First-principles data

Q: What does PBE (216 sites) give for diamond NV⁻ (back-site Ge) at strain ε = (−2, +2, +2)%?
A: The zero-field splitting D is 2158 MHz and the anisotropic HFCC b of ¹³C at C1 is 24.9 MHz.

Task: estimate the PBE (216 sites) result for the negatively charged NV center with three back tin atoms in cubic SiC strained by (−1.4%, +0.6%, −1%).
Answer: zero-field splitting D 1091 MHz, rhombic zero-field splitting parameter E 21.8 MHz, C-13 Fermi contact constant AFC at C1 82.8 MHz and anisotropic HFCC b of ¹³C at C1 20.8 MHz

Task: estimate the PBE (216 sites) result for the neutral VV center in 3C-SiC with three side Sn atoms under (+0.8, −0.6, 0)% strain.
Answer: zero-field splitting D 1227 MHz, C-13 Fermi contact constant AFC at C1 85.9 MHz and anisotropic HFCC b of ¹³C at C1 20.2 MHz